At the DFT-r2SCAN level, TiCoCu4 (No. 216) (remark: doubtful) shows a formation enthalpy of 0.02 eV atom⁻¹.